First-principles data

Crystal; Space group; System; Functional; Remark; Result
Pd3Sb2S2; I2_13, #199; Vac_{Sb}^0 defect, 28-site supercell; r²SCAN; -; "mean radial displacement of the defect's first coordination shell (positive outward) 0.282 Å; maximum change in position of a host atom 0.528 Å"
Rh3Pt; I4/mmm, #139; Vac_{Rh}^0 defect (site 2 of 2), 32-site supercell; r²SCAN; -; "mean radial displacement of the defect's first coordination shell (positive outward) -0.024 Å; maximum change in position of a host atom 0.044 Å"
RbAgF2; R-3m, #166; Vac_{Rb}^0 defect, 28-site supercell; r²SCAN; -; "mean radial displacement of the defect's first coordination shell (positive outward) 0.943 Å; maximum change in position of a host atom 1.040 Å"
Ti3Fe8Pt; P3m1, #156; Vac_{Ti}^0 defect (next to 12 Fe, 1 Pt and 3 Ti), 36-site supercell; r²SCAN; doubtful; "mean radial displacement of the defect's first coordination shell (positive outward) -0.023 Å; maximum change in position of a host atom 0.107 Å"
Cs2IrClBr5; I4mm, #107; Vac_{Cs}^0 defect, 36-site supercell; r²SCAN; -; "mean radial displacement of the defect's first coordination shell (positive outward) 0.017 Å; maximum change in position of a host atom 0.081 Å"
Sr2Cu4AsSb3; P-4m2, #115; Sb_{Cu}^0 defect (site 2 of 3), 30-site supercell; r²SCAN; -; "mean radial displacement of the defect's first coordination shell (positive outward) 0.264 Å; maximum change in position of a host atom 0.283 Å"
InGa3Sb4; Pm; neutral Sb vacancy (site 1 of 4), 32-atom cell; r²SCAN; -; "mean radial displacement of the defect's first coordination shell (positive outward) -0.249 Å; maximum change in position of a host atom 0.677 Å"
Ti3Ta2Al2C3; R3m; neutral C vacancy (site 3 of 3), 40-atom cell; r²SCAN; -; "mean radial displacement of the defect's first coordination shell (positive outward) 0.045 Å; maximum change in position of a host atom 0.071 Å"
LaYZnAl; F-43m, #216; Al_{Y}^0 defect, 32-site supercell; r²SCAN; -; "mean radial displacement of the defect's first coordination shell (positive outward) -0.045 Å; maximum change in position of a host atom 0.159 Å"
rorisite (CaFCl); P4/nmm; neutral Cl vacancy, under +1.2% of biaxial strain in the (001) plane, 24-atom cell; GGA-PBEsol; -; "mean radial displacement of the defect's first coordination shell (positive outward) -0.021 Å; maximum change in position of a host atom 0.060 Å"
Rb2NaTlF6; Fm-3m; neutral Tl-on-Rb antisite, 40-atom cell; r²SCAN; -; "mean radial displacement of the defect's first coordination shell (positive outward) 0.002 Å; maximum change in position of a host atom 0.005 Å"
RbEuO2; R-3m, #166; Vac_{Rb}^0 defect, 28-site supercell; GGA-PBEsol; -; "mean radial displacement of the defect's first coordination shell (positive outward) 0.091 Å; maximum change in position of a host atom 0.108 Å"
Ge3Si5C6; Cm; neutral Si vacancy (site 4 of 5), 42-atom cell; r²SCAN; doubtful: the result may have an error that comes from the set-up or the analysis; mean radial displacement of the defect's first coordination shell (positive outward) 0.366 Å
RuPt4Pd3; I4/mmm; neutral Pd vacancy (next to 8 Pt and 4 Ru), 32-atom cell; r²SCAN; -; "mean radial displacement of the defect's first coordination shell (positive outward) -0.068 Å; maximum change in position of a host atom 0.100 Å"
In4Ga3As6Sb; R3m; neutral In vacancy (site 4 of 4), 42-atom cell; r²SCAN; -; "mean radial displacement of the defect's first coordination shell (positive outward) -0.284 Å; maximum change in position of a host atom 0.315 Å"
Ga4NP2Sb; Pmm2, #25; Vac_{Sb}^0 defect, 32-site supercell; r²SCAN; -; "mean radial displacement of the defect's first coordination shell (positive outward) -0.410 Å; maximum change in position of a host atom 0.549 Å"
Zr2TiIn; P4/mmm, #123; Vac_{Ti}^0 defect, 32-site supercell; r²SCAN; -; "mean radial displacement of the defect's first coordination shell (positive outward) -0.009 Å; maximum change in position of a host atom 0.023 Å"
Rb2PdF3Cl; Amm2, #38; Vac_{Cl}^0 defect, 28-site supercell; r²SCAN; -; "mean radial displacement of the defect's first coordination shell (positive outward) 0.026 Å; maximum change in position of a host atom 0.205 Å"
ZrPd9Sb2; P4/mmm, #123; Vac_{Pd}^0 defect (site 1 of 4), 24-site supercell; r²SCAN; -; "mean radial displacement of the defect's first coordination shell (positive outward) -0.032 Å; maximum change in position of a host atom 0.051 Å"
Zr6CI12; R-3, #148; Vac_{I}^0 defect (2-fold site), 38-site supercell; HSE; -; "mean radial displacement of the defect's first coordination shell (positive outward) 0.023 Å; maximum change in position of a host atom 0.157 Å"
La8GeSe7; I4/mmm, #139; Vac_{La}^0 defect (site 3 of 3), 32-site supercell; r²SCAN; -; "mean radial displacement of the defect's first coordination shell (positive outward) 0.017 Å; maximum change in position of a host atom 0.052 Å"
In2AlP2As; Cm; neutral Al vacancy (next to 1 As and 3 P), 36-atom cell; r²SCAN; -; "mean radial displacement of the defect's first coordination shell (positive outward) -0.591 Å; maximum change in position of a host atom 2.271 Å"
CsCl-type ZnZr; -; Vac_{Zr}^0 defect, 32-site supercell; r²SCAN; -; "mean radial displacement of the defect's first coordination shell (positive outward) -0.081 Å; maximum change in position of a host atom 0.081 Å"
Hf2Ni9Sn; P4/mmm, #123; Vac_{Ni}^0 defect (site 1 of 4), 48-site supercell; r²SCAN; -; "mean radial displacement of the defect's first coordination shell (positive outward) 0.000 Å; maximum change in position of a host atom 0.073 Å"